DFT results

We ran DFT-PBE on O substituting for C (OC) (next to 3 Nb and 2 Ta) in ordered Ta0.5Nb0.5C (P-6m2) (1-in-16 replacement) and found that its cell parameter a is 3.707 angstrom, its c is 4.435 angstrom, its ⟨d⟩ from the doped site to its 5 NNs is 2.224 angstrom and its atomic volume change ΔΩ/Ω0 is -0.026 %.
When Pb5S3Se2 (R-3m) is calculated with DFT-PBEsol, the cell parameter a is 4.230 angstrom, the c is 51.79 angstrom, the theoretical density is 8.008 g/cm3, the mean distance to the closest neighbouring atom is 2.982 angstrom and the min. internuclear distance is 2.958 angstrom.
When Fe substituting for Ti (FeTi) in STO (SrTiO3) (P4mm) (12.5% Fe doping, -0.8% biaxial strain in the (001) plane) is calculated with DFT-PBEsol, the cell parameter a is 3.858 angstrom, the c is 3.885 angstrom, the ⟨d⟩ from the doped site to its 6 NNs is 1.884 angstrom and the atomic volume change ΔΩ/Ω0 is -1.264 %.
When H substituting for O (site 3 of 6) in Mg2CdZn3O6 (P3m1) (1 in 18) is calculated with DFT-PBE, the cell parameter a is 3.364 angstrom, the c is 16.10 angstrom, the ⟨d⟩ from the doped site to its 4 NNs is 2.158 angstrom and the atomic volume change ΔΩ/Ω0 is 1.099 %.
We ran DFT-PBE on indium antimonide (InSb) (P3m1) and found that its cell parameter a is 4.681 angstrom and its c is 7.708 angstrom.
When Al2InGaO6 (P-3m1) is calculated with DFT-PBE, the cell parameter a is 3.191 angstrom and the c is 11.96 angstrom.
We ran DFT (r2SCAN) on Sb substituting for Pb (SbPb) in cotunnite (lead(II) chloride) (Sb doping level: 12.5%) and found that its cell parameter a is 7.753 angstrom, its lattice constant b is 4.615 angstrom, its c is 9.191 angstrom, its ⟨d⟩ from the doped site to its 7 NNs is 3.141 angstrom and its atomic volume change ΔΩ/Ω0 is 2.992 %.
When Se substituting for Cl (SeCl) in corderoite (Hg3S2Cl2) (Se doping level: 12.5%) is calculated with DFT (r2SCAN), the cell parameter a is 9.073 angstrom, the ⟨d⟩ from the doped site to its 3 NNs is 2.800 angstrom and the atomic volume change ΔΩ/Ω0 is 0.693 %.